Simulation summary

Compound & Symmetry & System & Functional & Remark & Result \\
\hline
hydroxylated monoclinic HfO2(-111) with 2.3 terminal and 2.3 bridging OH/nm² & - & reaction O-Hf(NEtMe)3* → O-HfH(NEtMe)2* + MeN=CHMe (β-hydride elimination; following O-H* + Hf(NEtMe)4 → O-Hf(NEtMe)3* + HNEtMe; the grafted Hf is bonded to two O of the surface), cell cross-section 1.31 nm² parallel to the surface & r2SCAN+rVV10 & - & length of the new Hf-H bond in the product 1.91 Å \\
Ru & P63/mmc & isolated 3.05 nm thick (10-10) slab, conduction along [0001] at 300 K, 26 layers of atoms, each face ending in Ru and cut 0.78 Å above the layer beneath & PBEsol on rescaled r2SCAN geometries & not checked against measurements; functionals differ widely on its moments & ballistic conductance per width 46.3 G₀/nm; ballistic conductance per cross-sectional area 1.18 ×10¹⁵ S/m²; ratio to the bulk's ballistic conductance per area 0.699; ratio to the bulk's conductivity (at the same constant relaxation time) 0.501; share of the ballistic conductance in the majority spin channel 51 % \\